Q: What does LDA give for SrAu5 (P6/mmm) (at the lattice parameters of SrPt5)?
A: The density of states within about 0.2 eV of the Fermi level is 0.330 states/eV per atom.

Task: estimate the MACE-MPA-0 (machine-learned potential) result for Ti4S7O (P1) (remark: doubtful).
Answer: lowest optical phonon at the zone centre (negative if imaginary) 50.64 cm⁻¹

Q: What does r2SCAN+D3(BJ)-ATM give for rhombohedral KNbO3 (R3m) (+1.5% shear strain between [11-20] and [1-100])?
A: The energy relative to the unstrained cell is 0.687 meV/atom and the shear stress is 1.154 GPa.

Task: estimate the LDA+SOC result for WPd2Ag (P4/mmm).
Answer: density of states within about 0.2 eV of the Fermi level 0.493 states/eV per atom and mean Fermi velocity 5.205 10⁵ m/s